Simulation summary

LAK on r²SCAN geometries gives a Zn atom (bonded to 3 O and 1 H; to 4 O without the defect; 1.75 Å from the defect) at an O vacancy holding one H (charge +1; as H on metal; the missing O was bonded to 1 Ga and 2 Zn; nearest metals Ga at 1.8 Å, Zn at 1.9 Å, Zn at 2.6 Å, Zn at 3.4 Å and Ga at 3.4 Å) in amorphous GaZnO_x (Ga/Zn = 1/2) (remark: such values missed their lab check; a learned potential made the glass) a C_Q (e²qQ/h) of ⁶⁷Zn of -11.7 MHz.